DFT results

DFT (r2SCAN) predicts that a Sn-on-Ga substitution (SnGa) in CaZn3Ga intermetallic (space group I4mm) (1 of 5 replaced) has a substitution energy of 0.1 eV.